Computed values

Crystal & Space group & Functional & SOC-induced valence-band spin splitting [meV] & Valence-band spin-splitting constant [eV Å] & Spin-orbit-induced spin splitting in the conduction band [meV] & Conduction band spin splitting parameter α$_c$ [eV Å] \\
\hline
tetragonal intermetallic Hf$_2$Ni$_2$GaBi & I$\bar{4}$2d, no. 122 & r²SCAN+SOC & 4 & 0.13 & 6 & 0.18 \\